Computed values

orthorhombic Cd3ZnSSe3 (space group Amm2), neutral Se vacancy defect (next to 2 Cd and 2 Zn), vs. pure elements, 32 atoms/cell; rev-vdW-DF2 (remark: doubtful: it includes the strain energy of another functional's geometry); defect formation energy: 2.8 eV